First-principles data

YPd₂Sb in Fm-3m, compare: mixture by LDA against the same mixture => ΔE_LDA vs. competing-phase mixture 98 meV per atom
gallium arsenate (GaAsO₄) in P-42₁m by HSE06 => computed E_g^dir 2.81 eV
CeNH in R-3m by HSE06 => computed E_g^dir 2.33 eV
surface of NC–Si(O)(O)–S–Si–OH dimer units strained to ε = +0.5% by VASP (PBE, initial state) => shift in 2p binding energy of the Si atom on the right 0.70 eV
PbTh(PO₄)₂ in I-4m2 by r2SCAN => volume per atom 14 Å³/atom
ScRhGe in Pnma by r2SCAN => volume per atom 17 Å³/atom
NbWSeS₃ in Pm by optB86b-vdW => density 6.51 g/cm^3, energy relative to the most stable decomposition products 18 meV per atom, density of states at the Fermi level 0.42 per eV per atom
Ba2YO3F in P4/nmm by r2SCAN => heat of formation -3.5 eV/atom